Simulation summary

We ran r2SCAN on gallium(II) sulfide (GaS) in #160 and found that its modulus of rigidity is 17 GPa and its modulus of elasticity is 42 GPa.